Computed values

1. CuAl5 (P-3m1), neutral Al vacancy (site 2 of 3), 24-atom cell: DFT (PBEsol) DOS near EF (about ±0.4 eV) 0.365 states/eV per atom